| Formula | Space group | Functional | Result |
|---|---|---|---|
| Na<sub>2</sub>ScCl<sub>5</sub> | Cmcm, No. 63 | r²SCAN+rVV10 | mean Bader basin volume (Na) 9.5 Å³; mean Bader basin volume (Sc) 9.8 Å³; mean Bader basin volume (Cl) 34.4 Å³ |
| Sr<sub>2</sub>Ta<sub>5</sub>O<sub>9</sub> | P4/mmm, No. 123 | DFT (r2SCAN) | nearest neighbours (Ta–O) 1.94 Å; nearest neighbours (Sr–O) 2.74 Å |
| LaAuZn | P-6m2, No. 187 | DFT (r2SCAN) | width of hyperbolic range 0.00 eV; mean interband ε2 from 800 to 2500 nm 44 |
| Lu(TeO<sub>3</sub>)F | P2<sub>1</sub>/m, No. 11 | r²SCAN with spin–orbit coupling | valence spin splitting 0.00 meV; valence spin splitting coefficient α 0.00 eV Å; conduction spin splitting 0.00 meV; conduction spin splitting coefficient α 0.00 eV Å |
| CaIn6Sn2 | P-3m1 | DFT (r2SCAN) | interband ε2 (0.5 eV) 190; interband ε2 (0.75 eV) 117; interband ε2 (1 eV) 77; interband ε2 (1.25 eV) 66; interband ε2 (1.5 eV) 47; interband ε2 (2 eV) 22 |
| La8Ge5Se | I-4 | DFT (r2SCAN) | states at the Fermi level per eV per atom of its element (La 5d) 1.02; states at the Fermi level per eV per atom of its element (La 4f) 0.086; states at the Fermi level per eV per atom of its element (Ge 4s) 0.008; states at the Fermi level per eV per atom of its element (Ge 4p) 0.13; states at the Fermi level per eV per atom of its element (Se 4p) 0.054 |
| LaGdAu2Ge2 | P3m1 | DFT (r2SCAN) | formation energy -0.9 eV per atom |
| ScRh<sub>4</sub>Ge<sub>6</sub> | I-42m, No. 121 | DFT (r2SCAN) | bulk modulus 150 GPa |
| Mg<sub>2</sub>Ag<sub>2</sub>Zn<sub>3</sub> | C2/m, No. 12 | DFT (r2SCAN) | states at the Fermi level per eV per atom of its element (Ag 4d) 0.029; states at the Fermi level per eV per atom of its element (Zn 3d) 0.005 |
| Mg8Pt2In | C2/m | DFT (r2SCAN) | mean Bader charge (Mg) 1.46 e; mean Bader charge (Pt) -4.34 e; mean Bader charge (In) -2.97 e |
| Sc<sub>5</sub>Cu<sub>4</sub>Zn | P4/mmm, No. 123 | DFT (r2SCAN) | absorption of a small sphere in water (400 to 700 nm) 24 μm²/μm³; absorption of a small sphere in water (700 to 1350 nm) 10 μm²/μm³ |
| cubic ErCu2In | Fm-3m, cubic | DFT (r2SCAN) | electrons per atom (filled shells, Er 5d) 2.5; band centre from the Fermi level (filled shells, Er 5d) -2.43 eV; electrons per atom (filled shells, Cu 3d) 9.7; band centre from the Fermi level (filled shells, Cu 3d) -3.12 eV; electrons per atom (filled shells, In 5s) 1.1; band centre from the Fermi level (filled shells, In 5s) -6.23 eV |
| CrFe2Pt | I-4m2 | DFT (r2SCAN) | sizes of spin moments (with spin-orbit coupling, Cr) 2.96 μB; sizes of spin moments (with spin-orbit coupling, Fe) 2.96 μB; sizes of spin moments (with spin-orbit coupling, Pt) 0.20 μB; net spin moment (with spin-orbit coupling) 2.74 μB per formula unit |
| Sc<sub>2</sub>Ga<sub>2</sub>Al | P4/mbm, No. 127 | DFT (r2SCAN) | absorption of a small sphere in water (400 to 700 nm) 15 μm²/μm³; absorption of a small sphere in water (700 to 1350 nm) 5.9 μm²/μm³ |
| CaIn<sub>6</sub> | P4/nbm, No. 125 | DFT (r2SCAN) | plasma frequency 4.02 eV; rms Fermi velocity 6.74 ×10⁵ m/s; resistivity times mean free path 21.8 ×10⁻¹⁶ Ω m²; lowest plasma frequency 3.48 eV; highest plasma frequency 4.26 eV; resistivity times mean free path along best axis 19.4 ×10⁻¹⁶ Ω m² |
| SrPt2InSi | P4/nmm | DFT (r2SCAN) | volume 20 Å³ per atom |